First-principles data

SiO2(101) (α-cristobalite, 4.9 single silanols/nm²), reaction Zn-O-H* + TiCl4 → Zn-O-TiCl3* + HCl (next cycle's ligand exchange; following O-H* + ZnMe2 → O-ZnMe* + CH4 and then O-ZnMe* + H2O → O-Zn(OH)* + CH4; the grafted Zn is bonded to one O and one OH of the surface), 1.63 nm² cell by transition-state theory on rev-vdW-DF2//r2SCAN+rVV10 (remark: r2SCAN+rVV10 missed its lab check on barriers; other bonds change too; the products lie above the transition state) => log10 of the reaction rate per free site (s⁻¹) from the gas phase at 1 Torr and 300 °C 4.4, log10 of the reaction rate per free site (s⁻¹) from the gas phase at 1 Torr and 400 °C 3.9